Calculated properties

Ga3PAs2 [Imm2] | PBEsol | volume 21.8 Å³ per atom